First-principles data

With HSE06, on the structure from r2SCAN+U, of the electrons alone, at long wavelengths, we obtain for FeAuO2 [R-3m] a n_HSE06 of 2.933 and a HSE06-calculated refractive-index anisotropy Δn of 0.334.
With HSE06, on the structure from r2SCANh, of the electrons alone, at long wavelengths, we obtain for MgTiMoO6 [P3] a n_HSE06 of 2.117 and a HSE06-calculated refractive-index anisotropy Δn of 0.435.
With HSE06, on the structure from r2SCANh, of the electrons alone, at long wavelengths, we obtain for CsCdAuTe2 [Cccm] a n_HSE06 of 2.336 and a HSE06-calculated refractive-index anisotropy Δn of 0.283.
With HSE06, on the structure from r2SCAN+U, of the electrons alone, at long wavelengths, we obtain for monoclinic CuO [C2/c] a n_HSE06 of 2.283 and a HSE06-calculated refractive-index anisotropy Δn of 0.235. Experiment gives CuO (C2/c) a refractive index of 2.63 (tenorite, at 589 nm) and a size of the birefringence of 0.54 (tenorite, single crystal).
Calculations on cadmium metatitanate [Pmc21, orthorhombic] with HSE06, on the structure from r2SCANh, of the electrons alone, at long wavelengths yield a n_HSE06 of 2.348 and a HSE06-calculated refractive-index anisotropy Δn of 0.030.
Calculations on manganese(IV) oxide [Pbcn, orthorhombic] with HSE06, on the structure from r2SCAN+U, of the electrons alone, at long wavelengths yield a n_HSE06 of 2.919 and a HSE06-calculated refractive-index anisotropy Δn of 0.188. In experiments on MnO2 (phase not stated), the refractive index is 2.25 (at 589 nm).
Calculations on YTa2O5N [Pc] with HSE06, on the structure from HSEsol, of the electrons alone, at long wavelengths yield a n_HSE06 of 2.226 and a HSE06-calculated refractive-index anisotropy Δn of 0.024.
Calculations on PbVO3 [P4mm] with HSE06, on the structure from r2SCAN+U, of the electrons alone, at long wavelengths yield a n_HSE06 of 2.270 and a HSE06-calculated refractive-index anisotropy Δn of 0.029.
Calculations on Cr3O5 [P-1, triclinic] with HSE06, on the structure from r2SCAN+U, of the electrons alone, at long wavelengths yield a n_HSE06 of 2.323 and a HSE06-calculated refractive-index anisotropy Δn of 0.070.
Calculations on Na4Sr(CN2)3 [Im-3m, cubic] with HSE06, on the structure from r2SCAN, of the electrons alone, at long wavelengths yield a n_HSE06 of 1.709 and a HSE06-calculated refractive-index anisotropy Δn of 0.000.
Calculations on Ag2SnCl6 [P-31m, trigonal] with HSE06, on the structure from r2SCAN+rVV10, of the electrons alone, at long wavelengths yield a n_HSE06 of 2.041 and a HSE06-calculated refractive-index anisotropy Δn of 0.042.